First-principles data

| crystal | case | method | remark | step formation energy per period [meV] | step formation energy per length [meV/Å] |
|---|---|---|---|---|---|
| MoSi2 (moly disilicide) | surface step with line direction [001] on the (110) plane, C11b structure, unreconstructed, one layer high, from the vicinal (530) surface with terraces 9.0 Å wide | LDA on rescaled PBEsol geometries | the same calculation in r2SCAN+rVV10 missed its lab check | 1322 | 169.6 |